DFT results

Formula, Theory, Remark, Result
LaScO3 (001) covered by Zn (0001), r2SCAN+rVV10, -, spacing 2.40 Å
Zr-terminated CaZrO3 (010) covered by Os (0001), r2SCAN+rVV10, this method failed a lab check: a work of adhesion's change between two substrates, work of separation 1.78 J/m²; work of adhesion (at most twice the metal's surface energy) 1.78 J/m²; contact angle 121 degrees